Calculated properties

Task: estimate the transition-state theory on HSE06-D3(BJ)//r2SCAN+rVV10 result for the reaction MoF6 → MoF5* + F* at a full inhibitor layer of ethanol (bound by EtOH + OH* → C2H5O* + H2O; 3.4 per nm²) on amorphous SiO2 with 4.1 OH per nm² (1.45 nm² cell, gas at 10 Pa) (remark: not checked against measurements; one patch of a glass that a learned potential made; the product can fall back, so it assumes a further step that takes 1 s; the slab has a lower form; with estimated vibrations).
Answer: log10 of net reaction events per site per second at 250 °C, disregarding competing reactions -13.5, log10 of net reaction events per site per second at 400 °C, disregarding competing reactions -13.5 and log10 of net reaction events per site per second at 550 °C, disregarding competing reactions -13.5